Boltzmann equation in r2SCAN gives tetragonal CuGaS4Zn2 (I-4) (temperature: 300) an average κL (r2SCAN, 300 K) of 16.1 W/m·K, a smallest eigenvalue of the κL tensor at 300 K (r2SCAN-BTE) of 16.02 W/m·K, a max/min LTC anisotropy at 300 K (DFT-r2SCAN + BTE) of 1.01, an average relative linewidth ⟨Γ/ω⟩ at 300 K from the r2SCAN phonon Boltzmann equation of 2.1 % and a relative coherence contribution to the lattice thermal conductivity at 300 K (BTE, r2SCAN) of 1 %.

Boltzmann equation in r2SCAN predicts that monoclinic Na3O4Ta (P2/c) (temperature: 300) has an average κL (r2SCAN, 300 K) of 3.19 W/m·K.

Boltzmann equation in r2SCAN predicts that rhombohedral Mg4S5Yb (R-3m) (temperature: 300) has an average κL (r2SCAN, 300 K) of 4.4 W/m·K.

Boltzmann equation in r2SCAN gives A-La2O3 an average κL (r2SCAN, 300 K) of 4.1 W/m·K.

Boltzmann equation in r2SCAN gives tetragonal P2RaSn2 (P42mc) (temperature: 300) an average κL (r2SCAN, 300 K) of 0.54 W/m·K.

Boltzmann equation in r2SCAN predicts that monoclinic BrF2IRa2 (P21/m) has an average κL (r2SCAN, 300 K) of 1 W/m·K.